{"formula": "tetragonal Ca2MgNi2", "sg": "P4/mbm", "case": "neutral vacancy on the Ni sublattice (V_Ni), cell size N_atoms = 30", "xc": "r2SCAN+rVV10", "N(E) within ~0.4 eV of E_F [states/eV per atom]": 0.616}
{"formula": "PtCu2Al2", "sg": "P3m1", "case": "neutral Cu-on-Al antisite (9-fold site), 30-atom cell", "xc": "r2SCAN-L", "N(E) within ~0.4 eV of E_F [states/eV per atom]": 0.358}
{"formula": "tetragonal Pd4Ni5", "sg": "I4/mmm", "xc": "HSE06", "remark": "doubtful: the cells may be in different spin or electronic states, so their differences needn't come from the stated change", "N(E) within ~0.4 eV of E_F [states/eV per atom]": 0.407, "spin polarisation near the Fermi level [%]": -56.60, "highest spin magnetic moment among all atomic sites [μB]": 1.037}
{"formula": "La2PtCu3Al4", "sg": "C222", "case": "Sn substituting for Al (site 2 of 3), 1 in 12", "xc": "r2SCAN", "unit-cell parameter a [Å]": 6.060, "lattice parameter b [Å]": 6.085, "cell parameter along the c axis [Å]": 10.36, "average distance from the dopant site to its 4 nearest neighbors [Å]": 2.621, "atomic volume change ΔΩ/Ω_0 [%]": 1.222}
{"formula": "InS", "sg": "R-3m", "case": "sheet, 1 layer", "xc": "HSE06+D3", "cleaving energy [J/m^2]": 0.2}
{"formula": "CaCu5-type SrPt5", "case": "neutral vacancy on the Pt sublattice (V_Pt) (6-fold site), strontium-rich, 36 atoms/cell", "xc": "rMS-RPBEl", "remark": "doubtful: it includes the strain energy of another functional's geometry", "defect formation enthalpy ΔH_f [eV]": 0.5}
{"formula": "Ni6In2C", "sg": "Fm-3m", "case": "(111) surface, 13.0 Å film", "xc": "PBEsol", "vacuum work function [eV]": 4.9}
{"formula": "hexagonal Nb2CoNi3 (10-10)", "sg": "P63/mmc", "case": "12.3 Å thick film", "xc": "HSE06", "remark": "doubtful", "vacuum work function [eV]": 4.2}
{"formula": "hexagonal InGaS3", "sg": "P61", "case": "Sn incorporated on the In sublattice (Sn_In), 1/6 substitution", "xc": "r2SCAN+rVV10", "net μ_spin per cell [μB]": 1, "highest spin magnetic moment among all atomic sites [μB]": 0.203}
{"formula": "orthorhombic TaNiGe", "sg": "Pnma", "xc": "r2SCAN", "unit-cell parameter a [Å]": 6.259, "lattice parameter b [Å]": 3.748, "cell parameter along the c axis [Å]": 7.148, "crystallographic density D_x [g cm⁻³]": 12.37, "mean distance to the closest neighbouring atom [Å]": 2.442, "shortest interatomic contact [Å]": 2.324}
{"formula": "AuNi3Sn3", "sg": "Cm", "xc": "HSE06", "remark": "doubtful: it includes the strain energy of another functional's geometry", "formation energy [eV atom⁻¹]": -0.2}
{"formula": "tetragonal ZrPS (100)", "sg": "P4/nmm", "case": "3.6 Å thick film", "xc": "mBEEF", "N(E) within ~0.2 eV of E_F [states/eV per atom]": 0.780}
{"formula": "monoclinic ordered Sc0.5In0.5N", "sg": "C2/c", "case": "neutral N self-interstitial (N_i), 32-site supercell, all Δμ = 0 relative to the elemental phases", "xc": "r2SCAN", "defect formation enthalpy ΔH_f [eV]": 3.7}
{"formula": "tetragonal Y8Ti", "sg": "I4/mmm", "xc": "PBEsol", "B_0 [GPa]": 45}
{"formula": "Pb3Bi2S6", "sg": "C2/m", "case": "Sn substituting for Bi (site 2 of 2), 12.5% Sn", "xc": "TASK", "computed max. energy gap near E_F [eV]": 0.814, "computed energy gap between occupied and unoccupied states [eV]": 0.000}
{"formula": "cubic NbRu2Al", "sg": "Fm-3m", "case": "Li incorporated on the Nb sublattice (Li_Nb), 1/8 substitution", "xc": "PBEsol", "substitution energy [eV]": 2.4}
{"formula": "BeHgZnS3", "sg": "Imm2", "case": "(100) surface, 7.4 Å film", "xc": "HSE06", "computed band gap [eV]": 2.3}
{"formula": "orthorhombic ordered MnP0.5As0.5 (010)", "sg": "Pmn21", "case": "10.6 Å thick film", "xc": "HSE06", "N(E) within ~0.2 eV of E_F [states/eV per atom]": 0.367, "spin polarisation near the Fermi level [%]": -18.96, "highest spin magnetic moment among all atomic sites [μB]": 3.436}
{"formula": "hexagonal YTaN2", "sg": "P63/mmc", "xc": "r2SCAN+SOC", "N(E) within ~0.2 eV of E_F [states/eV per atom]": 0.023}
{"formula": "Ba2Pd6BSb", "sg": "C2/m", "case": "neutral Pd vacancy, 30-atom cell", "xc": "r2SCAN", "maximum displacement of a host atom from its unrelaxed position [Å]": 0.247}
{"formula": "cubic V2MoCo", "sg": "Fm-3m", "case": "neutral vacancy on the Mo sublattice (v_Mo), cell size N_atoms = 32", "xc": "PBEsol", "N(E) within ~0.4 eV of E_F [states/eV per atom]": 1.148, "spin polarisation near the Fermi level [%]": 16.48, "net μ_spin per cell [μB]": 5.58, "highest spin magnetic moment among all atomic sites [μB]": 0.742}
{"formula": "tetragonal MnCoPdNi", "sg": "P42/mmc", "case": "neutral vacancy on the Mn sublattice (V_Mn), cell size N_atoms = 32", "xc": "PBEsol", "mean radial shift ⟨Δr⟩ of the defect's first neighbours (negative if inward) [Å]": -0.035, "maximum displacement of a host atom from its unrelaxed position [Å]": 0.071}
{"formula": "tetragonal YZrGe", "sg": "I4/mmm", "case": "As incorporated on the Ge sublattice (As_Ge), 1/10 substitution", "xc": "GAM", "remark": "doubtful: it includes the strain energy of another functional's geometry", "substitution energy [eV]": -0.5}
{"formula": "orthorhombic Bi2OSF2", "sg": "Pmc21", "case": "Ti incorporated on the Bi sublattice (Ti_Bi) (7-fold site), 1/8 substitution", "xc": "rVV10", "net μ_spin per cell [μB]": 1, "highest spin magnetic moment among all atomic sites [μB]": 0.200}
{"formula": "monoclinic Ag9Cu9Al16In2", "sg": "Cm", "case": "dopants on nearby sites", "xc": "HSE06", "N(E) within ~0.4 eV of E_F [states/eV per atom]": 0.249}
{"formula": "hexagonal Au2InGa2", "sg": "P63/mmc", "case": "neutral vacancy on the In sublattice (V_In), cell size N_atoms = 30", "xc": "r2SCAN", "mean radial shift ⟨Δr⟩ of the defect's first neighbours (negative if inward) [Å]": -0.023, "maximum displacement of a host atom from its unrelaxed position [Å]": 0.072}
{"formula": "Mg3Y3AgCuZn", "sg": "P-6", "case": "neutral Y vacancy, 27-atom cell", "xc": "r2SCAN", "N(E) within ~0.4 eV of E_F [states/eV per atom]": 0.776}
{"formula": "trigonal Hf2TiC3", "sg": "P-3m1", "xc": "r2SCAN", "N(E) within ~0.4 eV of E_F [states/eV per atom]": 0.139}
{"formula": "tetragonal Ga2Se2Te", "sg": "I41md", "case": "Sb incorporated on the Se sublattice (Sb_Se), 1/12 substitution", "xc": "BEEF-vdW", "computed max. energy gap near E_F [eV]": 1.077, "computed energy gap between occupied and unoccupied states [eV]": 0.000}
{"formula": "tetragonal ordered Hf0.8Zr0.2C (110)", "sg": "I4/m", "case": "10.3 Å thick film", "xc": "r2SCAN", "computed band gap [eV]": 0.0}
{"formula": "monoclinic Sr2Au6AgZn", "sg": "C2/m", "case": "neutral vacancy on the Au sublattice (V_Au) (site 1 of 2), cell size N_atoms = 30", "xc": "r2SCAN", "N(E) within ~0.4 eV of E_F [states/eV per atom]": 0.346}
{"formula": "PuPt2Si2", "sg": "Cmme", "case": "Ga substituting for Si (4-fold site), 1 in 12", "xc": "PBEsol", "remark": "not the ground state", "substitution energy [eV]": 0.4}